Simulation summary

According to TASK on r2SCAN geometries, F-43m 3C-SiC with Ge impurities filling 3.7% of the C sites (N_Ge = 1.8×10²¹ cm⁻³) (periodic dopants in charge state q = 0, undoped lattice parameters from r2SCAN, w/o SOC) (remark: not checked against measurements) has a scattering potential of the dopant for conduction electrons (product of cell volume and r.m.s. matrix element, wave vector change 0.96 Å⁻¹, 0.89 eV from the band edge) of 63 eV Å³. According to DFT-r2SCAN, SiGe (F-43m) with Bi on 3.12% of the Ge sites (7.3×10²⁰ cm⁻³) (ordered alloy, periodic array of neutral dopants, at the undoped r2SCAN lattice, no spin-orbit coupling) (remark: not checked against measurements) has a scattering potential of the dopant for conduction electrons (product of cell volume and r.m.s. matrix element, wave vector change 0.57 Å⁻¹, 0.04 eV from the band edge) of 26 eV Å³.